Computed values

* GeSb₂SeTe₃ (space group Pm, monoclinic), two-dimensional crystal, 1 layer: r²SCAN+rVV10 (remark: doubtful) electron affinity 4.95 eV
* ordered HgS₀.₅Se₀.₅(1 1 0) surface (space group I4̄2d, tetragonal), 8.5 Å film: r²SCAN+rVV10 electron affinity 4.75 eV
* KGaSe2 (space group C2/c), (001) surface, 10.7 Å film: DFT-HSE06 electron affinity 2.49 eV
* ordered Rb₀.₅K₂.₅As(112̄0) surface (space group P3m1, trigonal), 5.8 Å film: HSEsol electron affinity 1.67 eV
* SmSeO3Cl (space group Pnma), (010) surface, 7.1 Å film: DFT-HSE06 electron affinity 4.57 eV
* Hg₂CdS₃(0 1 0) surface (space group Cc, monoclinic), 18.6 Å film: DFT-r2SCAN electron affinity 5.05 eV
* PtNi₂F₈(0 0 1) surface (space group C2/m, monoclinic), 8.3 Å film: r²SCAN+rVV10 (remark: not the ground state) electron affinity 5.53 eV
* Nb₂O₃(0001) surface (space group R3̄, rhombohedral), 9.6 Å film: N12-SX electron affinity 4.07 eV
* BaSO4 (space group Pnma), (001) surface, 3.6 Å film: DFT-r2SCAN electron affinity 1.50 eV
* NiScLaP₂(101̄0) surface (space group P6₃mc, hexagonal), 3.5 Å film: DFT-HSE06 electron affinity 2.47 eV
* AlGaNSb(0 1 0) surface (space group Cc, monoclinic), 11.2 Å film: DFT-HSE06 electron affinity 3.62 eV
* ZnHg₂STe₂(1 0 0) surface (space group I4̄m2, tetragonal), 4.3 Å film: DFT-r2SCAN electron affinity 4.06 eV
* RhBiBr₆ (space group C2, monoclinic), two-dimensional crystal, 1 layer: HISS electron affinity 4.36 eV
* InSbSTe₂ (space group Pm, monoclinic), two-dimensional crystal, 2 layers: HSE06+D3 (remark: doubtful) electron affinity 5.25 eV
* PtSn₃S₈ (space group P2/m, monoclinic), two-dimensional crystal, 2 layers: MS-PBEl electron affinity 4.51 eV
* CaZrNi2Sb2 (space group R3m), (11-20) surface, 4.3 Å film: DFT-r2SCAN electron affinity 3.03 eV
* ZrLi₂O₃(0 1 0) surface (space group Cmmm, orthorhombic), 19.0 Å film: DFT (LDA) electron affinity 2.68 eV
* CdCl₂ (space group R3̄m, rhombohedral), two-dimensional crystal, 2 layers: HSE06@PBE electron affinity 3.81 eV
* BaCF (space group C2/m), (010) surface, 6.5 Å film: r²SCAN+rVV10 electron affinity 0.74 eV
* ordered BeSn₀.₅Ge₀.₅P₂(1 0 0) surface (space group I4̄, tetragonal), 10.5 Å film: DFT-r2SCAN (remark: doubtful: the cells may differ in a second way, such as a distortion that only some of them made, so their differences needn't come from the stated change) electron affinity 4.19 eV
* ordered Mg₀.₄Zn₀.₆S₀.₈Te₀.₂(112̄0) surface (space group R3m, rhombohedral), 5.9 Å film: HSE12+SOC electron affinity 2.92 eV
* ScAgTe2 (space group P-421m), (001) surface, 13.7 Å film: DFT-HSE06 electron affinity 3.96 eV
* TiW₂SiC₄(112̄0) surface (space group P3m1, trigonal), 8.0 Å film: optB86b-vdW electron affinity 4.59 eV
* TlRbI₂(112̄0) surface (space group R3m, rhombohedral), 7.4 Å film: DFT-r2SCAN electron affinity 2.08 eV
* HgZn4Te5 (space group Imm2), (100) surface, 8.7 Å film: vdW-DF3-opt1 electron affinity 3.93 eV
* ScInO₃(112̄0) surface (space group P6₃/mmc, hexagonal), 3.4 Å film: DFT-PBEsol electron affinity 3.44 eV
* TiSiC₂(1 0 0) surface (space group P4̄m2, tetragonal), 7.9 Å film: MS-PBEl electron affinity 3.60 eV
* CdYCsBr₆(112̄0) surface (space group P312, trigonal), 10.7 Å film: SOGGA electron affinity 3.57 eV
* TaNaBr₆ (space group C2/m, monoclinic), two-dimensional crystal, 1 layer: HISS+SOC electron affinity 4.76 eV
* CaTi2WO8 (space group C2/m), (110) surface, 14.1 Å film: HSEsol+SOC electron affinity 5.20 eV
* Ag2GeSiS4 (space group Pmn21), (110) surface, 10.3 Å film: DFT (LDA) electron affinity 3.81 eV
* PdBaO₃(1 0 0) surface (space group C2/m, monoclinic), 9.7 Å film: DFT-HSE06 electron affinity 1.58 eV